Simulation summary

We ran PBEsol on neutral interstitial W in Ta2NbWC2 (P3m1, no. 156) (24 atoms/cell) and found that its electronic DOS in a window of about ±0.4 eV centered on the Fermi energy is 0.416 states/eV per atom. When a (010) slab of Sc3As2S (roughly 8 Å in thickness, outermost Sc sites occupied by Ga) is calculated with PBEsol (remark: doubtful), the vacuum work function is 5.00 eV. When a neutral Si-on-Cr antisite in CrSi2 (Fddd) (36-atom cell) is calculated with sX-LDA, the theoretical energy of the lowest unoccupied state relative to the highest occupied state is 0.000 eV. When the (110) facet of NbAu4 (I4/m, no. 87) (film thickness 4.5 Å) is calculated with vdW-DF-C09, the theoretical bandgap is 0.00 eV. We ran r2SCAN+SOC on Nb substituting for Ti in B19 TiPd (Pmma) (1 in 16) and found that its electronic DOS in a window of about ±0.4 eV centered on the Fermi energy is 1.048 states/eV per atom. We ran HSE06+D3(BJ) on a two-dimensional structure of WMo4S5Se5 (Cm, no. 8) (1 monolayer) and found that its theoretical min. direct gap is 2.036 eV. We ran PBEsol on Na2Tl3Br5 (C2/m, no. 12) and found that its B_0 is 19 GPa. We ran LDA on the (010) facet of Ga4NP2As (Cm, no. 8) (film thickness 9.3 Å) and found that its EA is 4.55 eV. We ran r2SCAN on CuSn2 (Fm-3m) and found that its B_0 is 73 GPa. When the (110) surface of MgAg2In (Fm-3m) (4.7 Å film) is calculated with r2SCAN (remark: doubtful), the electronic DOS in a window of about ±0.2 eV centered on the Fermi energy is 0.349 states/eV per atom. We ran r2SCAN on a Ga dopant on a Ge site in wurtz-stannite Li2CdGeO4 (1 out of 4) and found that its total spin moment m_s of the cell is 1 μ_B and its maximum local spin moment is 0.428 μ_B. When GaAlTe3 (Cc) is calculated with r2SCAN, the average volume per atom is 32.3 Å3/atom.